Simulation summary

We ran DFT (PBEsol) on the band of the Si-H stretch of SiH bonded to three Si (2 modes per cell) at the reacting site after the step Cl* + H* → HCl(g) (at two bonded surface atoms (Ge-Cl and Ge-H)) on otherwise H-terminated Si(110) (cell area 1.3 nm²) (remark: the product may have lower forms) and found that its intensity-weighted ⟨ν̃_harm⟩ is 2078 cm⁻¹.
When the band of the rock of CH3 bonded to Si (mixed with the symmetric Si-O stretch of O bonded to two Si; the 2nd highest in wavenumber of 3 such; 2 modes per cell) at the reacting site after the step O-H* + O-SiMe2(NMe2)* → (O)2SiMe2* + HNMe2 (earlier: SiMe2(NMe2)2 binds at O-H and loses NMe2 as HNMe2) on amorphous SiO2 with 4.1 OH per nm² (1.5 nm² cell) is calculated with DFT (PBEsol) (remark: such values missed their lab check in r2SCAN+rVV10; one small patch, and a learned potential made the glass; the product may have lower forms), the intensity-weighted ⟨ν̃_harm⟩ is 737 cm⁻¹.
When the band of the antisymmetric Si-N stretch of N bonded to Hf and two Si (one mode per cell) at the reacting site after the step N-H* + Hf(OMe)4 → N-Hf(OMe)3* + MeOH on β-phase Si₃N₄ (0001) surface with areal densities of 6.0 NH₂/nm² and 6.0 NH/nm² (cell area 1.5 nm²) is calculated with rev-vdW-DF2 (remark: such values missed their lab check in r2SCAN+rVV10; the product may have lower forms), the harmonic frequency is 1051 cm⁻¹.